crystal  case  method  remark  result
*(CH3)2NNH2 → *CH3N(CH2)NH2 + *H on N(CH3)2*-precovered Mo(110), 4.5 N(CH3)2* nm⁻²  periodic surface cell of 1.12 square nanometres  harmonic transition-state theory on rev-vdW-DF2  this method missed its lab check on clean surfaces' barriers; the layer rearranges into a higher form than its reference, and a lower one may exist; the barrier may be too high, as the path starts above the reactants' lowest state; may be too fast, as any rise to the separated fragments isn't counted  log10 k$_{fwd}$ (s⁻¹) at 200 °C 4.7; log10 k$_{fwd}$ (s⁻¹) at 300 °C 6.1; log10 k$_{fwd}$ (s⁻¹) at 400 °C 7.0
elementary step cyclo[CH(O)CHCH$_{2}$CH$_{2}$CHCH]* + O* -> cyclo[CH(O)CHCHCH$_{2}$CHCH]* + OH* on the Rh(100) surface  -  harmonic transition-state theory on r2SCAN+rVV10//rev-vdW-DF2  the same calculation in rev-vdW-DF2 missed its lab check on barriers  200 °C forward rate constant per site at unit coverages, log10(k/s⁻¹) -1.4; 300 °C forward rate constant per site at unit coverages, log10(k/s⁻¹) 1.0; 400 °C forward rate constant per site at unit coverages, log10(k/s⁻¹) 2.8
reaction CH3OH* → CH3* + OH* on Ru(0001) precovered with 5.9 CH3 per nm²  1.02 nm² cell  harmonic transition-state theory on optB88-vdW//rev-vdW-DF2  the same calculation in rev-vdW-DF2 missed its lab check on clean surfaces' barriers  log10 k$_{fwd}$ (s⁻¹) at 200 °C -0.7; log10 k$_{fwd}$ (s⁻¹) at 300 °C 1.9; log10 k$_{fwd}$ (s⁻¹) at 400 °C 3.7; 300 °C reverse rate constant per site at unit coverages, log10(k/s⁻¹) -5.5; log10 γ (reaction probability per gas-phase collision with the surface, no blocking by the layer, 300 °C) -9.5
the reaction AlH3(N(CH3)3)* → AlH2(N(CH3)3)* + H* on Ir(111) precovered with 6.8 Cl per nm²  1.03 nm² cell  harmonic transition-state theory on rev-vdW-DF2  this method missed its lab check on clean surfaces' barriers; an adsorbed state may be short-lived; it may split as it lands; the saddle has no imaginary mode on a rigid slab; may be too fast, as any rise to the separated fragments isn't counted  log10 k$_{fwd}$ (s⁻¹) at 200 °C 10.4; log10 k$_{fwd}$ (s⁻¹) at 300 °C 10.7; log10 k$_{fwd}$ (s⁻¹) at 400 °C 11.0